Calculated properties

Rb2TaNbO6 in Imm2, +3.38% shear strain between [010] and [100]; TASK; electron effective mass: 0.62 m_e
MgCdZn4O6 in P3, #143; vdW-DF-C09; electron effective mass: 0.17 m_e
Pb2ZnS3 in I4/mmm; HSE06 hybrid DFT; electron effective mass: 0.23 m_e
anti-K2NiF4-type Ca4Bi2O, +4.5% biaxial strain in the (100) plane; AM05; electron effective mass: 0.21 m_e
Pb2Mg4SSe5 in P3m1, on the lattice of Pb2Cd4SSe5; GGA-PBEsol; electron effective mass: 0.80 m_e
Cs2ScI5 in P4/mmm, +0.75% uniaxial strain along [001]; r2SCAN meta-GGA (remark: doubtful); electron effective mass: 2.68 m_e
CH7P7O4 in Pc, #7; HISS; electron effective mass: 2.54 m_e
InAlO3 in R3c; mBJ; electron effective mass: 0.37 m_e
SiBr4 (tetrabromosilane) in I-43m, #217, at 0.5 GPa; PBEsol+D3(BJ); electron effective mass: 1.46 m_e
CdGeTeO6 in P-31c, #163; MS0; electron effective mass: 0.27 m_e
CaSiCl6 in Fm-3m; DFT-LDA; electron effective mass: 0.42 m_e
HfCrRuAl in F-43m, #216; r2SCAN meta-GGA (remark: doubtful: the gap is so narrow that the bands may be inverted); electron effective mass: 0.42 m_e
SnSiN2 in Ima2; GGA-PBEsol; electron effective mass: 0.31 m_e
ordered Ga0.5Al0.5P in P-4m2, #115, at 2 GPa; DFT-LDA; electron effective mass: 0.39 m_e
ZnIn4P4Se in R3m; DFT-LDA; electron effective mass: 0.05 m_e
Rb3TcO4 in I-42m, -1% uniaxial strain along [100]; HSE06 hybrid DFT; electron effective mass: 1.45 m_e
BaTl2Se2O8 in R-3m, +3.6% shear strain between [0001] and [11-20]; GGA-PBEsol; electron effective mass: 0.57 m_e
Pb2Ti4O9F2 in C2/m, #12, +2% biaxial strain in the (010) plane; DFT-LDA; electron effective mass: 1.47 m_e
ordered ZnS0.6Se0.4 in R3m, #160, -0.75% uniaxial strain along [0001]; mBJ; electron effective mass: 0.24 m_e
LaTaO4 (lanthanum orthotantalate) in P-4m2, #115; GGA-PBEsol; electron effective mass: 0.81 m_e
La3LuSc2O9 in P3m1, #156, -3% biaxial strain in the (0001) plane; GGA-PBEsol; electron effective mass: 1.74 m_e
Ba2Ca2AsBiS in I4mm; r2SCAN meta-GGA; electron effective mass: 0.26 m_e
BeHg3S4 in P-43m, #215; r2SCAN meta-GGA; electron effective mass: 0.11 m_e
Ge6H16O4P2 in P-1; rVV10; electron effective mass: 0.57 m_e